First-principles data

r²SCAN+rVV10 gives one Ne atom in amorphous ZnSnO$_3$ network (at rest in the lowest-energy site of one cell, centered 2.23 Å from the nearest atom of the pristine glass, shortest contact Ne–O 2.47 Å) (remark: a learned potential made the glass; a lower site may be missing) a highest harmonic normal-mode frequency of the gas species with the glass network fixed of 280 cm-1, a 2nd highest harmonic frequency of the guest (host atoms fixed) of 200 cm-1 and a 3rd highest guest harmonic frequency in the frozen-host approximation of 140 cm-1.